Q: What does DFT-r2SCAN give for BaCuZnIn (R3m)?
A: The mass per unit volume is 6.042 g/cm3, the average nearest-neighbor distance is 2.849 Å, the unit-cell parameter a is 4.450 Å, the length of lattice vector c is 18.32 Å and the mean distance d_avg of the 6 nearest atoms from the Cu site is 2.658 Å.

Measurements on WGe2 (MoSi2 type, I4/mmm) find a density of 12.1 g/cm³ (X-ray density, Ge-rich limit of homogeneity range, X-ray powder diffraction).
Task: estimate the DFT-r2SCAN result for WGe2 (P6222).
Answer: mass per unit volume 12.09 g/cm3, average nearest-neighbor distance 2.649 Å, unit-cell parameter a 4.809 Å, length of lattice vector c 6.772 Å and mean distance d_avg of the 10 nearest atoms from the W site 2.726 Å

Task: estimate the DFT-PBEsol result for Ge2PN3 (P21) (remark: doubtful).
Answer: mass per unit volume 5.309 g/cm3, average nearest-neighbor distance 1.706 Å, unit-cell parameter a 4.736 Å, unit cell dimension b 5.268 Å, length of lattice vector c 5.474 Å and average distance between each P atom and its closest neighbour 1.736 Å

Task: estimate the DFT-PBEsol result for PbCdSTe (R3m).
Answer: mass per unit volume 6.354 g/cm3, average nearest-neighbor distance 2.687 Å, unit-cell parameter a 4.807 Å, length of lattice vector c 18.78 Å and mean distance d_avg of the 4 nearest atoms from the Pb site 2.843 Å